Computed values

diffusion of In along the coincidence interface between Ir(111) and Ti-terminated TiN(111), matched at 16:13 surface cells, rotated by 13.9°, TiN strained by 0.8% and 0.8%
functional: r2SCAN
remark: this method missed its lab check; an idealized interface; metastable, as the host can rebuild around the defect
E_m of the In–vacancy complex on Ir sites, ∥ [1̄01]: 2.55 eV
E_m of the In–vacancy complex on Ir sites, ∥ [12̄1]: 2.55 eV